A neutral Pd vacancy (next to 6 Pd and 2 Zn) in LaYPd5Zn5 (P3m1) (36-atom cell, from the pure elements) was studied in GGA-PBE (remark: doubtful: it includes the strain energy of another functional's geometry), where its E_f equals 1.24 eV.

A freestanding sheet of 1T-HfS2 (No. 164) (1 ML) was studied in SevenNet-0 (machine-learned potential) (remark: doubtful: it includes the strain energy of another functional's geometry), where its E_form equals -1.57 eV atom⁻¹.

The (100) surface of SrCaTi2O6 (I-42m) (5.4 Å film) was studied in GGA-PBEsol, where its theoretical E_gap equals 3.29 eV.

A neutral Bi-on-Sr antisite defect in a sheet of SrBiTe2F (20-atom host supercell) was studied in r²SCAN (remark: doubtful), where its work function equals 4.12 eV.

A freestanding sheet of MnBi2Te4 (No. 166) (2 monolayers) was studied in r2SCAN+rVV10, where its ionisation energy equals 4.74 eV.

Within PET-OMat-S (machine-learned potential), B2AlP2As(11-20) (No. 156) (film thickness 7.0 Å) is found to have a surface energy σ of 0.89 J m-2.

Within r²SCAN, VCo2NiSi2(010) (No. 11) (film thickness 3.5 Å) is found to have an average DOS within approximately ±0.2 eV of the Fermi level of 0.818 states/eV per atom.

Within HSE06@PBE, the (110) surface of zinc-blende GaP (F-43m) (5.8 Å film) is found to have an electron affinity of 4.82 eV. As measured, it has an electron affinity of 3.45 eV (single crystal, (110) face, cleaved surface, approximate preliminary value, photoemission).

Ag2In(11-20) (No. 160) (film thickness 4.5 Å) was studied in GGA-PBE, where its work function equals 4.29 eV.

ordered MgS0.5Se0.5(11-20) (No. 160) (film thickness 10.3 Å) was studied in GGA-PBE, where its theoretical minimum direct band gap equals 2.803 eV.

A neutral Al vacancy (site 2 of 2) in Al3BN4 (No. 111) (biaxially strained by +2.4% in the (001) plane, supercell of 32 atoms, pure-element chemical potentials) was studied in PET-OMat-S (machine-learned potential), where its E_f equals 7.65 eV.

Sn3Ge3SeS2Te3 (No. 8) was studied in MACE-MPA-0 (machine-learned potential), where its Hill-averaged shear modulus GH equals 14.29 GPa, its Young's modulus (Voigt–Reuss–Hill average) equals 37.36 GPa, its Γ-point frequency of the computational cell's topmost phonon branch equals 197.2 cm⁻¹, its formation energy referenced to the R3m phases of SnGeSeTe and SnGeSTe equals -0.991 meV atom⁻¹, its ν_VRH equals 0.307 and its longitudinal wave velocity of the polycrystalline aggregate equals 3.063 km/s.

Within GGA-PBE, a neutral O vacancy (next to 1 Mg and 3 Zn) in MgCdZn2O4 (P3m1) (32-atom cell) is found to have a theoretical largest energy gap near the Fermi level of 0.360 eV and a theoretical HOMO-LUMO gap of 0.360 eV.

ordered Sn0.125Si0.375Ge0.5 (No. 156) was studied in DFT-LDA, where its average DOS within approximately ±0.4 eV of the Fermi level equals 0.104 states/eV per atom.

A neutral Nb vacancy in NbReB4 (No. 187) (48-atom host supercell) was studied in DFT-LDA, where its average nearest-neighbor outward relaxation at the defect site equals -0.014 Å and its max. displacement of host atoms equals 0.054 Å.

Within GGA-PBE, the (001) surface of Ta2NbSi6 (C222) (13.2 Å film) is found to have an average DOS within approximately ±0.2 eV of the Fermi level of 0.679 states/eV per atom.